GGA-PBEsol run on ULa2O6 in P-3m1, #164 finished: directionally averaged hole effective mass (harmonic mean) = 1.610 mₑ, Hill shear modulus = 53.65 GPa, Hill-averaged Young's modulus = 143.2 GPa, elastic stiffness coefficient c11 = 233.1 GPa, elastic stiffness coefficient c12 = 141.8 GPa
HSE06+D3 run on antimony pentachloride in P6_3/mmc, #194, at 1 GPa (remark: doubtful) finished: directionally averaged hole effective mass (harmonic mean) = 3.676 mₑ
GGA-PBEsol run on CuAuAl2Se4 in I-4, at 2 GPa finished: directionally averaged hole effective mass (harmonic mean) = 0.299 mₑ
HSE run on RuAgF6 in R-3, #148, +2.4% uniaxial strain along [0001] (remark: doubtful) finished: directionally averaged hole effective mass (harmonic mean) = 2.090 mₑ
r²SCAN run on Na5H4F in R-3m, #166, -1% biaxial strain in the (0001) plane finished: directionally averaged hole effective mass (harmonic mean) = 2.288 mₑ, energy difference ΔE with respect to the unstrained lattice = 0.553 meV atom⁻¹, average in-plane stress (tensile positive) = -0.696 GPa
rVV10 run on C3H3IN2O3 in P2_1/m, #11 (remark: doubtful) finished: directionally averaged hole effective mass (harmonic mean) = 2.031 mₑ
r²SCAN+SOC run on Be2Zn3S3Te2 in R3m, +5.4% shear strain between [0001] and [1-100] finished: directionally averaged hole effective mass (harmonic mean) = 0.290 mₑ
r²SCAN run on Sn3As4 in P-43m, at 1 GPa finished: directionally averaged hole effective mass (harmonic mean) = 0.372 mₑ
LDA run on carbon disulfide in P4_2/mnm, #136 (remark: doubtful) finished: directionally averaged hole effective mass (harmonic mean) = 0.892 mₑ
r²SCAN run on CaPb3Ge2O8 in C2, #5 (remark: doubtful) finished: directionally averaged hole effective mass (harmonic mean) = 1.875 mₑ
GGA-PBEsol run on LiSr2AuO4 in P4/mmm, #123 (remark: doubtful) finished: directionally averaged hole effective mass (harmonic mean) = 1.272 mₑ
GGA-PBEsol run on ordered CuGaSi0.5Ge0.5Se4 in C2, #5 finished: directionally averaged hole effective mass (harmonic mean) = 0.290 mₑ